Computed values

According to OFR2, Zr2WCr2Mo (C2/m) has a DOS near E_F (about ±0.2 eV) of 0.591 states/eV per atom.

At the r²SCAN level, tetragonal Ti5Mn3 (P4/mmm, No. 123) (constrained to the Zr5Mn3 lattice) (remark: doubtful) shows a DOS near E_F (about ±0.2 eV) of 1.065 states/eV per atom, a spin polarization P close to the Fermi level of -53.82 % and a maximum local spin moment of 2.703 μ_B.

According to HSEsol, Hf6NiBi2 (P-62m) has a DOS near E_F (about ±0.2 eV) of 0.433 states/eV per atom.

At the HSE06 level, tetragonal PtTi4Al5 (P4/m, No. 83) (uniaxial strain ε = +1.2% along [001]) shows a DOS near E_F (about ±0.2 eV) of 0.356 states/eV per atom.